Computed values

Task: estimate the r2SCAN+U result for Co₂FeGeO₆ (#146).
Answer: dE_g/dP -6.6 meV/GPa, computed volumetric deformation potential of the energy gap 1.43 eV, computed logarithmic volume derivative of the minimum direct bandgap 1.48 eV, logarithmic derivative of the magnetic moment with respect to volume 0.39 and bulk modulus 216 GPa

Task: estimate the r2SCAN+U result for Tb2NiMnO6 (P21/c) (remark: 4f levels left out; 4f moments left out).
Answer: dE_g/dP 8.1 meV/GPa, computed volumetric deformation potential of the energy gap -1.59 eV, logarithmic derivative of the magnetic moment with respect to volume 0.23 and bulk modulus 196 GPa

Q: What does r2SCAN+rVV10 give for Ba2GeS5 (Cm)?
A: The dE_g/dP is -82.8 meV/GPa, the computed volumetric deformation potential of the energy gap is 2.96 eV, the computed logarithmic volume derivative of the minimum direct bandgap is 2.53 eV and the bulk modulus is 35.7 GPa.

Q: What does r2SCAN+rVV10 give for Ag₂CdSnS₄ (#121)?
A: The dE_g/dP is 19.0 meV/GPa, the computed volumetric deformation potential of the energy gap is -1.16 eV, the computed logarithmic volume derivative of the minimum direct bandgap is -1.16 eV and the bulk modulus is 61.2 GPa.

Q: What does r²SCAN give for K₂Na₄Be₂O₅ (#136)?
A: The dE_g/dP is 74.0 meV/GPa, the computed volumetric deformation potential of the energy gap is -4.46 eV, the computed logarithmic volume derivative of the minimum direct bandgap is -4.50 eV and the bulk modulus is 60.4 GPa.

Task: estimate the r²SCAN result for K₂Zn(NH₂)₄ (potassium tetraamidozincate) (#2).
Answer: dE_g/dP 138 meV/GPa, computed volumetric deformation potential of the energy gap -2.36 eV, computed logarithmic volume derivative of the minimum direct bandgap -2.36 eV and bulk modulus 17.1 GPa

Q: What does r2SCAN+U give for CrMoF6 (R-3)?
A: The dE_g/dP is 19.0 meV/GPa, the computed volumetric deformation potential of the energy gap is -0.55 eV, the computed logarithmic volume derivative of the minimum direct bandgap is -1.13 eV, the logarithmic derivative of the magnetic moment with respect to volume is 0.00 and the bulk modulus is 28.7 GPa.

Task: estimate the r2SCAN+rVV10 result for spinel Dy₂CdS₄ (remark: 4f levels left out).
Answer: dE_g/dP -15.4 meV/GPa, computed volumetric deformation potential of the energy gap 1.11 eV, computed logarithmic volume derivative of the minimum direct bandgap 1.11 eV and bulk modulus 71.7 GPa

Q: What does r2SCAN+rVV10 give for C₅H₈N₁₀ (#4)?
A: The dE_g/dP is -190 meV/GPa, the computed volumetric deformation potential of the energy gap is 2.81 eV, the computed logarithmic volume derivative of the minimum direct bandgap is 2.63 eV and the bulk modulus is 14.8 GPa.

Q: What does r2SCAN+rVV10 give for RhS2O6F2 (P-1)?
A: The dE_g/dP is -35.9 meV/GPa, the computed volumetric deformation potential of the energy gap is 0.82 eV, the computed logarithmic volume derivative of the minimum direct bandgap is 0.64 eV, the logarithmic derivative of the magnetic moment with respect to volume is 0.01 and the bulk modulus is 22.9 GPa.

Q: What does r²SCAN give for Ca₂AlNbO₆ (#87)?
A: The dE_g/dP is 16.2 meV/GPa, the computed volumetric deformation potential of the energy gap is -3.02 eV, the computed logarithmic volume derivative of the minimum direct bandgap is -3.15 eV and the bulk modulus is 186 GPa.

Task: estimate the r²SCAN result for BaSrZrSnO₆ (#216).
Answer: dE_g/dP 72.4 meV/GPa, computed volumetric deformation potential of the energy gap -11.9 eV and bulk modulus 165 GPa

Q: What does r²SCAN give for KSc(SO4)2 (P-3m1)?
A: The dE_g/dP is -1.3 meV/GPa, the computed volumetric deformation potential of the energy gap is 0.03 eV, the computed logarithmic volume derivative of the minimum direct bandgap is -0.26 eV and the bulk modulus is 23.4 GPa.

Task: estimate the r²SCAN result for SrGeRuO₅ (#15).
Answer: dE_g/dP -4.1 meV/GPa, computed volumetric deformation potential of the energy gap 0.50 eV, computed logarithmic volume derivative of the minimum direct bandgap 0.50 eV, logarithmic derivative of the magnetic moment with respect to volume 0.34 and bulk modulus 123 GPa

Q: What does r2SCAN+U give for Ca₂CrRuO₆ (#14)?
A: The dE_g/dP is -7.6 meV/GPa, the computed volumetric deformation potential of the energy gap is 1.41 eV, the computed logarithmic volume derivative of the minimum direct bandgap is 1.40 eV, the logarithmic derivative of the magnetic moment with respect to volume is 0.47 and the bulk modulus is 185 GPa.

Q: What does r²SCAN give for Cu2TiS3 (C2/m)?
A: The dE_g/dP is -16.5 meV/GPa, the computed volumetric deformation potential of the energy gap is 0.98 eV, the computed logarithmic volume derivative of the minimum direct bandgap is 0.68 eV and the bulk modulus is 59.3 GPa.